{"compound": "amorphous phase of In-Ga-Zn-O with 3:2:1 cation stoichiometry", "system": "O atom (bonded to 1 In, 2 Ga and 1 Zn at 1.89 to 2.13 Å), non-defective cell, melt-quench realization 8", "method": "r2SCAN with semicore states", "remark": "such values missed their lab check; a learned potential made the glass", "oxygen-17 quadrupolar coupling C_Q [MHz]": -2.73}
{"compound": "intermediate minimum on the potential energy surface for the gas-phase ligand exchange YCl3 + Al(C2H5)3 → Y(C2H5)Cl2 + Al(C2H5)2Cl", "system": "S = 0, new bonds formed and old bonds not yet broken", "method": "ωB97X-D3(BJ)", "Y-Cl internuclear distance for the bond broken in going from reactants to products [Å]": 2.58, "yttrium-chlorine bond order from Mayer analysis for the bond that the reaction breaks": 0.61, "Al-C internuclear distance for the bond broken in going from reactants to products [Å]": 2.09, "aluminum-carbon bond order from Mayer analysis for the bond that the reaction breaks": 0.67, "r_Y–C (bond formed during the reaction) [Å]": 2.48, "bond order (Mayer) of the Y–C bond formed on going from reactants to products": 0.41}
{"compound": "an adatom of Al on free-standing monolayer SnSe (puckered)", "method": "rev-vdW-DF2", "most stable charge state for EF at midgap [e]": 1}
{"compound": "the reaction SiH3CH3* → CH3* + SiH3* on Ni/Si-terminated NiSi(111) precovered with 6.9 Cl per nm²", "system": "1.16 nm² cell", "method": "optB88-vdW//rev-vdW-DF2", "remark": "the same calculation in rev-vdW-DF2 missed its lab check on clean surfaces' barriers; the barrier may be too high, as the path starts above the reactants' lowest state; the saddle has no imaginary mode on a rigid slab; the layer rearranges into a higher form than its reference, and a lower one may exist; the clean surface was searched harder than the layer; it binds differently on the clean surface", "TS energy shift, covered minus clean surface, gas-referenced [eV]": 0.69}
{"compound": "aqueous conversion of [Sc(C2O4)2(H2O)3]⁻ (pentagonal bipyramidal, singlet, ligand bound by 4 carboxyl O) to [Sc(C2O4)2(H2O)2]⁻ (octahedral, singlet, ligand bound by 4 carboxyl O)", "system": "balanced by liquid water; ligand, in any protonation state: oxalate", "method": "PBE0-D3(BJ)/SMD//B3LYP-D4 with no outer waters", "remark": "not checked against measurements", "standard free energy change ΔG° at 25 °C [kJ mol⁻¹]": -4.3}
{"compound": "tetragonal strontium titanate", "system": "Cr replacing Ti (CrTi), charge -1, spin 3/2, about C1 symmetry, nucleus: Ti with 6 O at 1.86 to 2.05 Å, 3.84 Å from the atom with the most spin, mean of 3 alike", "method": "r2SCAN on HSE06 geometries", "remark": "some of the distortion may be the host's own; its structure isn't quite that of the measured centre", "N↑ − N↓ in the atom's Voronoi cell [electrons]": 0.020}
{"compound": "antipolar orthorhombic (Pbca) HfO2 with Y on 12.5% of the cation sites and compensating vacancies on 3.12% of the O sites, with the dopants clustered on neighbouring sites", "system": "σ = 0, Hf28Y4O62 supercell", "method": "r²SCAN", "shortest edge length of the pseudo-cubic unit cell [Å]": 5.053, "bpc (apc ≤ bpc ≤ cpc) [Å]": 5.127, "pseudocubic long-axis length [Å]": 5.243}
{"compound": "amorphous In-Ga-Zn oxide (In:Ga:Zn = 10:1:1)", "system": "O atom (bonded to 3 In and 1 Zn; 3.02 Å from the defect) at an O vacancy with one H 3.3 Å away (charge -1; as H on metal; the missing O was bonded to 2 Ga and 1 Zn; the metals nearest to the vacant site are Ga at 1.6 Å, In at 2.0 Å, Ga at 2.2 Å, Zn at 3.3 Å and In at 3.7 Å)", "method": "LAK on r2SCAN geometries", "remark": "such values missed their lab check; a learned potential made the glass; it may ionize in a larger cell; metals trap two of the electrons, and in HSE06 such forms are almost never as stable as charge +1; includes a lasting rearrangement of the glass", "oxygen-17 quadrupolar coupling C_Q [MHz]": -1.48}
{"compound": "vanadium aluminum carbide (V2AlC)", "space_group": "P63/mmc", "system": "oxygen trapped by the carbon vacancy, O coordinated by 6 V, vacancy formation energy included, O referenced to O2 gas and removed C to elemental C", "method": "RPBE on rescaled r2SCAN geometries", "remark": "not checked against measurements", "solution energy E_sol excluding zero-point energy [eV]": -1.37, "energy of dissolution (r2SCAN ZPVE included) [eV]": -1.33}
{"compound": "Ca2Pt2Cd", "space_group": "Immm", "system": "no grain boundaries, completely diffuse surface scattering, orientation average", "method": "PBEsol + a Boltzmann size-effect model", "remark": "not checked against measurements; its bulk resistivity comes from a calculation that missed its lab check", "electrical resistivity at T = 295 K for a square cross-section interconnect line with 5 nm width [μΩ-cm]": 42.0, "electrical resistivity at T = 295 K for a square cross-section interconnect line with 10 nm width [μΩ-cm]": 26.3, "electrical resistivity at T = 295 K for a square cross-section interconnect line with 20 nm width [μΩ-cm]": 18.3, "electrical resistivity at T = 295 K for a square cross-section interconnect line with 50 nm width [μΩ-cm]": 13.6}
{"compound": "HfO2 in the tetragonal P42/nmc structure with Y replacing 3.12% of the cations and H replacing 1.56% of the anions", "system": "0 GPa, Hf31YO63H quasirandom supercell, single configuration", "method": "PBEsol", "remark": "the same calculation in r2SCAN+rVV10 missed its lab check", "relative energy with respect to the ferroelectric Pca2_1 phase [meV per formula unit]": 69.5}
{"compound": "niobium nitride (NbN)", "space_group": "P-6m2", "system": "Ge diffusion by exchange with a vacancy, Nb-site substitutional–vacancy pair, vacancy also on the Nb site", "method": "optB86b-vdW on r2SCAN geometries", "remark": "not checked against measurements", "impurity–vacancy binding energy (positive if attractive) [eV]": 0.13}
{"compound": "bilayer of GaSe-type Ga2SeTe (Te-Ga-Ga-Se from the bottom) on ZrSe2 midway between AbC AccA and AbC BaaB stacking", "system": "atomic planes listed from the bottom, A/B/C for anions, layers strained to share one in-plane unit cell", "method": "rev-vdW-DF2", "remark": "not checked against measurements; rough, as the gap is nearly or fully closed; sensitive to the choice of valence shells", "energy relative to AbC AccA stacking [meV per unit cell]": 26.87, "interlayer distance between facing atomic planes [Å]": 3.351}
{"compound": "transformation of H2O plus Hf(OH)3(NH2) into NH3 plus Hf(OH)4 under aqueous conditions", "system": "1 molar in pure water, molecules treated as undissociated, explicit solvent omitted", "method": "PBE0-D3(BJ)/SMD//B3LYP-D4", "remark": "checked against only a few measurements", "ΔG_rxn at 25 °C [kJ mol⁻¹]": -68.7}
{"compound": "Si2N2O", "space_group": "Cmc21", "system": "Mn on Si's site, charge +1, spin 1, about C1 symmetry, nucleus: Si with 1 O at 1.61 Å and 3 N at 1.71 to 1.76 Å, 3.0 Å from the atom with the most spin, mean of 2 alike", "method": "r2SCAN on HSE06 geometries", "N↑ − N↓ in the atom's Voronoi cell [electrons]": 0.009}
{"compound": "the second transition state in the aqueous cleavage of the Si-O bond of Si(OH)3-OSi(OSiH3)3 (a cluster model of SiO2) by water", "system": "3 further explicit waters, in pure water, associative path; at this point: H transfer", "method": "B3LYP-D4/C-PCM", "length of the Si–O bond to the leaving group [Å]": 1.775, "modulus of the imaginary frequency ωi [cm^-1]": 351}
{"compound": "amorphous SiO2 bearing 2.1 trimethylsiloxy (OSiMe3) groups and 2.1 OH per nm²", "system": "C atom (in C5H9N2, which has no bond to the surface; bonded to 3 H and N; C-N 1.45 Å) of reacted 1,3-dimethylimidazol-2-ylidene (turned into C5H9N2 (with H from the slab, with no bond to the surface)), adsorbate coverage of 0.69 per nm²", "method": "r2SCAN+rVV10", "remark": "one small patch, and a learned potential made the glass; the surface is metastable, as it has a lower form; other products may be lower", "interatomic distance between bonded C and H atoms [Å]": 1.09, "perpendicular height above the outermost heavy atom of the adsorbate-free substrate [Å]": -0.5}
{"compound": "Si(110), with one H on each top Si atom", "system": "band of the antisymmetric Si-C stretch of CH3 bonded to Si (mixed with the rock of CH3 bonded to Si; 2 modes per cell) at the reacting site after the step Si-H* + SiMe3(NMe2) → Si-SiMe3* + HNMe2, 1.3 nm² cell", "method": "rev-vdW-DF2", "remark": "not checked against measurements; the product may have lower forms", "IIR per cell (E ⊥ surface) [km/mol]": 0.0}
{"compound": "Hf(HCl)Cp2(NH)Cl adsorbed on Hf/N-terminated HfN(100)", "method": "rev-vdW-DF2", "remark": "an adsorbate's ring lies on the surface, and has nearly left its metal", "d_max(Hf-C) within the adsorbate [Å]": 2.72, "d_max(Hf-H) within the adsorbate [Å]": 2.20, "d_max(C-H) within the adsorbate [Å]": 1.18, "d_max(Hf-Cl) within the adsorbate [Å]": 2.90, "Cl–H bond length in the adsorbate [Å]": 1.31, "Hf–N bond length in the adsorbate [Å]": 2.02}
{"compound": "interstitial carbon near the interfaces of SiO2 with the two polar faces of 4H-SiC (model 3)", "system": "depth 5.0 Å in a-SiO2 from interface 2 with the C face (000-1) of 4H-SiC, bonding 1O+1Si (charge +2) and 1O+2Si (charge -2)", "method": "HISS", "remark": "one site in one model; a metastable level in HSE06; includes a wider rearrangement of the stack; the same calculation in HSE06 missed its lab check", "Et − Ev (+1/0), 4H-SiC [eV]": 0.31}
{"compound": "acidic Si–O hydrolysis (cluster: Si(OH)F2-OSi(OH)3, model for: SiO2, etchant: aq. H3O⁺)", "system": "plus 3 explicit H2O, etchant conc. 1 M, proceeding associatively", "method": "r2SCAN-D4/SMD//B3LYP-D4", "remark": "this method missed its lab check; in ωB97M-V/SMD it lies below a neighboring minimum, so is no barrier from that side; probably too high, as the hydronium must stay beside the bond", "relative Gibbs energy of the third transition state (hydrogen transfer, 25 °C, separated reactants = 0) [kJ mol⁻¹]": 62.4}
{"compound": "germanium telluride (GeTe)", "space_group": "R3m", "system": "polar rhombohedral structure, in biaxial tension in (11-20), equal strains in the plane, free along its normal", "method": "r²SCAN", "dilatation (V − V0)/V0 at ε_biaxial = 0.8% [%]": 1.3, "dilatation (V − V0)/V0 at ε_biaxial = 2% [%]": 3.2, "dilatation (V − V0)/V0 at ε_biaxial = 4% [%]": 6.4, "dilatation (V − V0)/V0 at ε_biaxial = 6% [%]": 9.5}
{"compound": "2×2 Al adatom structure of clean AlN(000-1)", "system": "reaction NH2N(CH3)2(g) → NH2* + N(CH3)2* (dissociative adsorption; NH2 goes to the N rest atom and N(CH3)2 to the Al adatom) at an adatom and the nearest rest atom (bare Al and bare N), cell cross-section 1.00 nm² parallel to the surface", "method": "HSE06-D3(BJ)//r2SCAN+rVV10", "remark": "not checked against measurements", "adsorption energy prior to reaction, negative for binding [eV]": -2.55}
{"compound": "single interstitial Hf atom in a-Ru50Zr50", "system": "starting positions at the largest voids, after relaxation, mean over sites", "method": "PBEsol on r2SCAN geometries", "remark": "not checked against measurements; a learned potential made the glass", "solution energy referenced to bulk Hf [eV]": -0.24}
{"compound": "zinc-blende ZnSe", "system": "Zn monovacancy neighboring a H interstitial defect (V_Zn–H_i), most stable geometry for each charge state", "method": "r²SCAN", "remark": "not checked against measurements", "defect relaxation volume in charge state -1 at EF = E_VBM [Å³]": -6.6, "ΔV_rel (q = -1, EF = EC) [Å³]": -17.1, "gradient of formation energy against tensile biaxial strain, (001) plane, charge -1, p-type limit (EF at VBM) [meV/%]": 22, "strain sensitivity of the defect formation energy under [110] uniaxial tensile stress, signed minimum over orientations (q = -1, Fermi level at VBM) [meV/%]": 5, "maximum strain derivative of the defect formation energy over orientations, uniaxial tension along [110], charge state -1, Fermi level at the VBM [meV/%]": 18}
{"compound": "the reaction CH3CH2OH* → CH3CHOH* + H* on Mo(110) precovered with 10.7 CO per nm²", "system": "1.12 nm² cell", "method": "harmonic transition-state theory on optB88-vdW//rev-vdW-DF2", "remark": "the same calculation in rev-vdW-DF2 missed its lab check on clean surfaces' barriers; includes a transfer of charge that depends on the cell, and is probably overstated", "log₁₀(k_−1/s⁻¹), reverse step, per site with θ = 1 for each reacting adsorbate, T = 300 °C": 0.0}
{"compound": "aqueous reaction HOOCCOOH + Ge(OH)3(OGe(OH)3) → Ge(OH)3(OC(O)(C(O)(OH))) + Ge(OH)4", "system": "1 molar in pure water, molecules treated as undissociated, explicit solvent omitted", "method": "PBE0-D3(BJ)/SMD//B3LYP-D4", "remark": "checked against only a few measurements", "ΔG_rxn at 25 °C [kJ mol⁻¹]": 5.3}
{"compound": "amorphous In-Zn oxide (In:Zn = 1:5)", "system": "O atom (neighbours Zn at 1.89 Å (which has 4 O), Zn at 1.94 Å (4 O), Zn at 1.96 Å (3 O), Zn at 2.04 Å (5 O); 2.79 Å from the defect) at interstitial H (charge -1; as H on metal; nearest metals Zn at 1.7 Å, Zn at 1.7 Å, Zn at 2.9 Å, Zn at 3.1 Å and Zn at 3.2 Å)", "method": "LAK ΔSCF on r2SCAN geometries", "remark": "not checked against measurements; a learned potential made the glass; usually not the lowest form at this charge; without the cell's charged background, about 0.2 eV higher per unit of positive charge", "oxygen 1s core-level binding energy minus its mean value in the film without defects [eV]": -0.32}
{"compound": "hydroxylated monoclinic ZrO2 (-111) facet with 4.5 μ-OH groups per nm²", "system": "C atom (in C7H10NZr; bonded to 2 H, N and Zr) of the adsorbed product of the step O-Zr(C5H5)(NMe2)2* → O-Zr(C5H5)(NMeCH2)* + HNMe2 (earlier: ZrCp(NMe2)3 binds at O-H and loses NMe2 as HNMe2), adsorbate coverage of 0.75 per nm²", "method": "PBEsol ΔSCF on r2SCAN+rVV10 geometries", "remark": "its lab check passed, but had no case like this; the product may have lower forms", "binding energy Eb of the carbon 1s level with respect to the vacuum level of the surface without adsorbates (calibrated to one measured line) [eV]": 288.15}
{"compound": "β-gallium oxide", "space_group": "C2/m", "system": "Si interstitial defect (Si_i), +4 charge state, 1 × 10²⁰ defects per cm³, excluding scattering by free carriers, isotropic average", "method": "PBEsol (partly with r2SCAN force constants) + T-matrix and Boltzmann transport", "remark": "the same calculation in r2SCAN missed its lab check on dopants that give free carriers; the defect's scattering is probably a little low; rough, as a distortion around the defect is nearly unstable", "κ_lat at room temperature with boundary scattering (L = 20 nm) [W m-1 K-1]": 3.89, "κ_lat at room temperature with boundary scattering (L = 100 nm) [W m-1 K-1]": 5.23, "κ_lat at room temperature with boundary scattering (L = 1000 nm) [W m-1 K-1]": 6.95}
{"compound": "TaAl3", "space_group": "I4/mmm", "system": "D022 structure, under a constant hydrostatic tension of 2 GPa, in tension along [100], other stresses relaxed, stress and strain counted from the hydrostatic state", "method": "r²SCAN", "remark": "past the first instability in r2SCAN", "transverse strain ε_[010] under an applied tensile strain of 13.8% [%]": -5.1, "transverse strain ε_[010] under an applied tensile strain of 15% [%]": -6.1, "transverse strain ε_[010] under an applied tensile strain of 15.6% [%]": -6.8, "transverse strain ε_[010] under an applied tensile strain of 16.2% [%]": -8.4, "transverse strain ε_[010] under an applied tensile strain of 17.5% [%]": -19.2}
{"compound": "TaN", "space_group": "P-6m2", "system": "Br trapped at a vacancy of N, Br next to 6 Ta and 8 N", "method": "r²SCAN", "remark": "not checked against measurements; the small cell strains the interstitial, raising its energy", "ZPE-uncorrected E_bind(Br_i–vacancy) with attraction taken as positive [eV]": 8.54, "vacancy trapping energy of interstitial bromine with zero-point correction (positive when trapping is favorable) [eV]": 8.54}